{"compound": "amorphous In-Ga-Zn oxide (In:Ga:Zn = 3:2:1)", "system": "24 Ga atoms, defect-free, quenched sample 8", "method": "r²SCAN", "remark": "not checked against measurements; a learned potential made the glass", "site-to-site standard deviation of the initial-state gallium 1s core-level shift [eV]": 0.23, "minimum initial-state Ga 1s binding energy shift relative to the mean [eV]": -0.39, "highest Ga 1s binding energy shift from the atoms' average in the initial-state approximation [eV]": 0.46}